Simulation summary

Crystal, Symmetry, Case, Method, Remark, Result
α-cristobalite SiO2(101) slab with 4.9 single Si–OH groups per square nanometer of surface, -, "reaction O-WF5* + MeOH → O-WF4(OMe)* + HF (co-reactant's ligand exchange; following O-H* + WF6 → O-WF5* + HF; the grafted W is bonded to one O of the surface), cell area 1.63 nm²", transition-state theory on HSE06-D3(BJ)//r²SCAN+rVV10 with a ωB97M-V cluster correction, r2SCAN+rVV10 missed its lab check on barriers, "log_10 r for barrier crossing from the gas phase (r in s⁻¹ per unoccupied site, p = 1 Torr, T = 100 °C) -3.5; log_10 r for barrier crossing from the gas phase (r in s⁻¹ per unoccupied site, p = 1 Torr, T = 200 °C) -2.9; log_10 r for barrier crossing from the gas phase (r in s⁻¹ per unoccupied site, p = 1 Torr, T = 300 °C) -2.5; log_10 r for barrier crossing from the gas phase (r in s⁻¹ per unoccupied site, p = 1 Torr, T = 400 °C) -2.2; log10 surface reaction rate constant (s⁻¹, from the adsorbed state, 100 °C) -3.0; log10 surface reaction rate constant (s⁻¹, from the adsorbed state, 200 °C) -0.3"
pre-reactive complex for gas-phase ligand exchange between IrHF5 and BH3 to form IrH2F4 and BH2F, -, spin multiplicity 4, ωB97X-D3(BJ), -, B-F internuclear distance for the bond formed in going from reactants to products 1.53 Å; B-F Mayer bond order (bond formed by the reaction) 0.60
antiferrodistortive strontium titanate, -, "titanium-site vacancy, spin state with total moment 1 μB for defect charge -1 and 0 μB for defect charge -2, metastable form of the defect at charge -1", HISS + one-dimensional multiphonon theory with HSE06 coupling, "one charge is never the lowest (negative U); depends on the cell's size; may include a distortion of the host itself; from an extrapolated curve; other routes probably dominate; such values missed their lab check badly, and real capture can be far faster", σ_p(T = 300 K) for direct multiphonon capture of a hole at a defect of charge -2 8.2e-15 cm²
"Cu-doped CdTe (F-43m, 9.0×10²⁰ cm⁻³, 6.25% of Cd sites substituted)", -, "ordered doping with neutral centers, lattice parameters constrained to undoped r2SCAN+rVV10 values, excluding spin-orbit coupling", LAK on r²SCAN geometries, not checked against measurements, "unfolded spectral weight at the Fermi level 64 %; projection of the band onto Cu atoms at the Fermi surface 23 %; projected weight of the undoped band on the atom to be replaced, at the Fermi surface 1.1 %"
hydroxylated (111)-oriented slab of bixbyite Y2O3 with 3.1 bridged OH groups per nm², -, "surface Y atom (bonded to 6 O, and to Cl of the adsorbate; 1.4 Å below the adsorbate-free surface's top heavy atom) beside the adsorbed product of the step O-H* + TiCl4 → O-TiCl3* + HCl, 0.52 nm⁻² coverage", HSE06 ΔSCF on r²SCAN+rVV10 geometries, "its lab check passed, but had no case like this; the product may have lower forms; less sure for a transition metal in a compound", Y 3d5/2 core-level shift with respect to the substrate line 0.67 eV
SiBrI3 adsorbed on the (110) facet of tetragonal-phase MoSi2 terminated by molybdenum and silicon, -, -, detailed balance with unit sticking on optB88-vdW//rev-vdW-DF2, the same calculation in rev-vdW-DF2 missed its lab check on binding energies, log10 k_des (s⁻¹) at 200 °C -15.8; log10 k_des (s⁻¹) at 300 °C -10.0; log10 k_des (s⁻¹) at 400 °C -6.0
amorphous InGaZnO_x (In/Ga/Zn molar ratio 1/3/6), -, "Ga atom (neighbours O at 1.83, 1.87, 1.88 and 1.93 Å; nearest metal Ga at 2.93 Å; 4.08 Å from the defect) at an O vacancy holding one H (charge 0; as H on metal; the missing O was bonded to 1 Ga and 3 Zn; nearest metals Zn at 1.8 Å, Zn at 2.0 Å, Ga at 2.2 Å, Zn at 2.5 Å and Zn at 3.2 Å)", HSE06 on r²SCAN geometries, not checked against measurements; a learned potential made the glass; this method's Ga and In couplings were 30 to 70% too small in two measured radicals; the isotropic part lacks core polarization; this form is never the stable one in HSE06, A_iso(⁶⁹Ga) 157 MHz; smallest-magnitude principal value of the ⁶⁹Ga hyperfine tensor 148 MHz; intermediate-magnitude principal component of the gallium-69 hyperfine interaction 148 MHz; ⁶⁹Ga hyperfine tensor eigenvalue of greatest magnitude 175 MHz
Sn ad-cluster of 3 atoms on Ag(111), -, "most stable cluster geometry obtained, surface reaction not included", GGA-PBEsol, the same calculation in r2SCAN+rVV10 missed its lab check, "cluster binding energy per atom vs. separated adatoms on the surface (positive = bound) 0.51 eV; adatom detachment energy (one atom, final state an isolated adatom) 0.86 eV"
monoclinic zirconia, -, "platinum incorporated on the zirconium sublattice, charge +1, spin 1/2, about C1 symmetry, nucleus: O with 1 Pt at 1.96 Å and 2 Zr at 2.06 to 2.18 Å, 2.71 Å from the atom with the most spin", DD-PBE0 on HSE06 geometries, -, "isotropic part of the ¹⁷O hyperfine tensor -2.51 MHz; axial component of the ¹⁷O hyperfine tensor, (A∥ − A_iso)/2 -4.43 MHz; ¹⁷O C_Q -7.79 MHz; atomic spin population (Voronoi partitioning) 0.024 electrons"
germanium, -, "sulfur at a substitutional site neighboring boron at a substitutional site, at the measured lattice, charge +1, atom: Ge with 1 S at 2.43 Å and 3 Ge at 2.45 to 2.47 Å, 2.4 Å from the defect", r²SCAN, -, net Bader charge on Ge in the ground state 0.25 e; change in Ge Bader charge relative to the perfect crystal 0.25 e
amorphous In-Ga-Zn oxide (In:Ga:Zn = 1:2:1), -, "O atom (bonded to 1 In, 1 Ga and 1 Zn; 2.84 Å from the defect) at interstitial H (charge -1; as H on metal; nearest metals Ga at 1.7 Å, In at 2.1 Å, Zn at 3.5 Å, Ga at 3.6 Å and Ga at 3.8 Å)", HSE06 on r²SCAN geometries, such values missed their lab check; a learned potential made the glass; usually not the lowest form at this charge; includes a lasting rearrangement of the glass, ¹⁷O quadrupole coupling C_Q (eQV_zz/h) 4.77 MHz
"aqueous Si(OH)2F-OSiH3 + H3PO4 reaction (Si–O cleavage, SiO2 cluster model)", -, "explicit solvation by 4 further H2O, 1 mol dm⁻³ etchant, by an associative mechanism", r²SCAN-D4/SMD//B3LYP-D4, this method missed its lab check, "free energy of activation ΔG_act (25 °C, max. rise from reactants or any prior minimum) 56.2 kJ mol⁻¹; log10 of the per-bond transition state theory rate in s⁻¹ at 25 °C in 1 M etchant 2.9"
α-alumina, -, "interstitial silver, total magnetic moment 0 μB for q = +1 and 1 μB for q = 0", r²SCAN, the same atoms are lower as another defect; one charge is never the lowest (negative U); such values missed their lab check, "reorganization energy in charge state +1, from the optimized geometry of charge state 0 1.53 eV; Huang–Rhys factor on the q = +1 potential energy surface, starting from the q = 0 structure 47; effective phonon energy ħΩ in charge state +1, along the +1/0 configuration coordinate 26 meV; effective phonon energy ħΩ in charge state 0, along the +1/0 configuration coordinate 32 meV; full width at half maximum of the emission band at 0 K for hole capture at charge 0 0.61 eV"
zinc-blende GaAs, F-43m, "Au on Ga's site, neutral, 2 unpaired electrons", HSE06 (partly with r²SCAN force constants) + T-matrix and Boltzmann transport, "the same calculation in r2SCAN missed its lab check; leaves out scattering by the defect's spin or reorientation; rough, as its electronic state depends on the k-points", "k_L (300 K, defect conc. 1e17 cm⁻³) 45.7 W/(m K); k_L (300 K, defect conc. 1e18 cm⁻³) 42.7 W/(m K); lattice thermal conductivity at room temperature for a defect concentration of 1 × 10¹⁹ cm⁻³ 32.8 W/(m K); phonon thermal conductivity at room temperature and a defect density of 1 × 10²⁰ cm⁻³ 16.9 W/(m K); lattice thermal conductivity κ_L (300 K, 1e21 defects/cm³) 5.25 W/(m K)"
reaction Co(Me-amd)2* + H* → Co(Me-amd)* + HMe-amd* on Co/Si-terminated CoSi(100) precovered with 10.2 H per nm², -, "1.56 nm² cell, HMe-amd: N,N'-dimethylacetamidine, Me-amd: N,N'-dimethylacetamidinate", optB88-vdW//rev-vdW-DF2, the same calculation in rev-vdW-DF2 missed its lab check on clean surfaces' barriers; a lower minimum lies just before the saddle; DFT didn't follow the whole path, activation energy relative to the separately adsorbed reactants 1.44 eV
tungsten carbide, "P-6m2, hexagonal", interstitial beryllium diffusion, r²SCAN, -, Bader charge on Be in the most stable configuration 1.44 e; Be magnetic moment in the lowest-energy configuration 0 Bohr magnetons; relaxation volume Ω_rel of the lowest-energy state 5.5 Å³; shortest Be–C interatomic distance in the most stable configuration 1.72 Å